DFT results

## Cu$_3$Ba$_2$F$_{12}$ (P$\bar{1}$)
hybrid DFT (HSE06) results
computed least direct gap: 0.66 eV

## ZrTe$_5$ (Cm)
r2SCAN+rVV10 results
gap slope with pressure: -82.5 meV/GPa
computed gap slope with log volume: 1.63 eV
computed least direct gap slope with log volume: -0.24 eV
hydrostatic bulk modulus: 19.8 GPa

## ScPd2In4 (P4/mmm)
DFT (r2SCAN) results
states at the Fermi level: 0.37 per eV per atom

## Ni$_5$SrAs$_3$ (Cmcm)
DFT (r2SCAN) results
elastic constant (C44): 41.2 GPa
elastic constant (C55): 69.4 GPa
elastic constant (C66): 48.7 GPa